First-principles data

- Mn2Cd2AsPI2 in P3m1, 1 + 1 superlattice: DFT (PBEsol) magnetic moment 1.06 μB/atom
- FeBr2, nanosheet, parallel bilayer, Br-on-Fe stacking: r2SCAN+rVV10 magnetic moment 1.33 μB/atom
- hexagonal FeTe in No. 194: DFT (PBE) magnetic moment 0.74 μB/atom
- MoVTeSSe2 in P3m1, 2 + 2 superlattice: DFT (LDA) magnetic moment 0.12 μB/atom
- rutile VO2 in P42/mnm: DFT (r2SCAN) magnetic moment 0.33 μB/atom
- Cr2RhCo in Fm-3m: DFT (LDA) magnetic moment 1.42 μB/atom
- Co2PdPtNi2 in No. 156, SL with (m, n) = (2, 2): DFT (PBEsol) magnetic moment 0.92 μB/atom
- Cu2MnSnSe2S2 in No. 113, SL with (m, n) = (2, 2): DFT (PBE) magnetic moment 0.61 μB/atom
- BaSrMnWO6 in No. 166, SL with (m, n) = (2, 2): RPBE magnetic moment 0.46 μB/atom
- FeCoPt2Pd2Ni2 in No. 47, SL with (m, n) = (1, 1): DFT (PBEsol) magnetic moment 1.03 μB/atom
- Fe2Rh2N in No. 123: DFT (PBEsol) magnetic moment 1.34 μB/atom
- Fe4CoCuNi2 in P4/mmm, 1 + 1 superlattice: DFT (PBE) magnetic moment 1.65 μB/atom
- Ru2Co3Ni3 in No. 115: r2SCAN+rVV10 magnetic moment 1.40 μB/atom
- Hf3Ta3Ti2 in No. 47, SL with (m, n) = (1, 1): DFT (PBE) magnetic moment 0.17 μB/atom
- Fe2PtNi in No. 123: WC magnetic moment 1.60 μB/atom
- Sn2ZrRuO6 in No. 160: DFT (PBE) magnetic moment 0.20 μB/atom